compound & case & method & remark & electronic reaction energy [eV] & reaction free energy with each gas at 1 bar (200 °C) [eV] & reaction free energy with each gas at 1 bar (300 °C) [eV] & reaction free energy with each gas at 1 bar (400 °C) [eV] \\
\hline
the reaction Pt(acac)2(g) + 23 O3(g) → Pt(s) + 10 CO2(g) + 23 O2(g) + 7 H2O(g) & acac: acetylacetonate & RPBE//rev-vdW-DF2 & this method missed its lab check, putting depositions too far uphill & -81.91 & -92.66 & -94.96 & -97.20 \\
reaction Co(tmeda)Cl2(g) + 2/3 Al(CH3)3(g) → Co(s) + 2/3 AlCl3(g) + CH3N(CH3)CHCHN(CH3)CH3(g) + 2 CH4(g) & tmeda: tetramethylethylenediamine & r²SCAN+rVV10//rev-vdW-DF2 & this method missed its lab check, putting depositions too far uphill & -0.85 & -2.14 & -2.38 & -2.62 \\